Simulation summary

- ordered Ta0.75Nb0.25P in C2: r2SCAN+rVV10 (remark: doubtful: it includes the strain energy of another functional's geometry) energy of mixing from NbP and TaP in the I41md structure -1.637 meV/atom